A surface Rh atom (bonded to H and 9 Rh; level with the adsorbate-free surface's top heavy atom; one of 2 alike) beside reacted EtSH (split into C2H5S (on Rh) and H (on Rh)) on uncovered (111) face of rhodium (coverage 1.01 per nm²) was studied in r²SCAN+rVV10 (remark: other products may be lower), where its Rh–H bond length equals 1.85 Å, its shortest Rh–Rh bond length equals 2.62 Å and its largest bond length d(Rh–Rh) equals 2.74 Å.